First-principles data

Q: What does DFT (PBEsol) give for the band of the C-H stretch of CH3 bonded to Mo and Si (the 3rd highest in wavenumber of 3 such; one mode per cell) at the reacting site after the step SiHMe3 → SiMe3* + H* on pristine Mo(110) (A_cell = 1.1 nm²) (remark: such values missed their lab check in r2SCAN+rVV10; the product may have lower forms)?
A: The ω_harm is 2413 cm-1.

Task: estimate the rev-vdW-DF2 result for MoOCl₃_ads → MoOCl₂_ads + Cl_ads on silicon-terminated Mo₅Si₃(110) (remark: this method missed its lab check; the barrier may be too low, as DFT didn't follow the whole path).
Answer: apparent activation energy relative to the gas-phase reactant -3.25 eV

Task: estimate the DD-r²SCAN result for Cᵢ-Cᵢ in 4H-silicon carbide (spin-polarized, total moment 1 μB at charge state +1 and 0 μB at charge state 0) (remark: such values missed their lab check).
Answer: spectral width of the emission at T = 0 K (e⁻ capture, initial q = +1) 0.50 eV

Q: What does r²SCAN+rVV10 give for Ge/Sn co-substituted ZrO₂ (monoclinic, P21/c) with cation fractions of 6.25% and 6.25%, respectively (zero pressure, one Zr₂₈Ge₂Sn₂O₆₄ SQS)?
A: The mean BEC of Ge is 4.41 e, the mean BEC of Zr is 5.27 e, the mean BEC of Sn is 4.58 e and the mean BEC of O is -2.58 e.

Q: What does binary-encounter-Bethe (BEB) theory on G0W0 levels//ωB97X-D3(BJ) give for gaseous ZrCl2(NEtMe) (name: dichloro(ethylmethylamido)zirconium) (remark: not checked against measurements)?
A: The maximum total electron-impact ionization cross section is 23.1 Å² and the electron energy at the peak of the ionisation cross section is 70 eV.

Task: estimate the HSE06 hybrid DFT result for interstitial H near the Al₂O₃/In-terminated InP(001) interface (4.4 Å into the amorphous Al2O3 from interface 1, the upper cation-terminated (001) face of InP against Al2O3, bonded to 1 O at charge +1, bonded to 2 Al at charge -1) (remark: one site in one model; this method missed its lab check).
Answer: isotropic 1H hyperfine splitting constant of the atom bearing the most spin density, in the 0 charge state 1438.6 MHz

Q: What does r²SCAN+rVV10//rev-vdW-DF2 give for the reaction IrCp(CO)2* → IrCp(CO)* + CO* on Ir(111) precovered with 5.0 O per nm² (lateral cell area: 1.61 nm²) (remark: the same calculation in rev-vdW-DF2 missed its lab check on clean surfaces' barriers; an adsorbate's ring lies on the surface, and has nearly left its metal)?
A: The transition-state energy relative to the adsorbed reactant is 0.56 eV.

Task: estimate the HSE06 hybrid DFT result for a Si vacancy near the interface of Si3N4 on Si(001) (5.4 Å into the Si from interface 1, at a site bonded to 4 Si) (remark: one site in one model; shallow levels aren't counted).
Answer: equilibrium charge state at EF = E_VBM of Si 0.00 e and stable defect charge at the n-type limit of the Si gap (EF = E_CBM) -2 e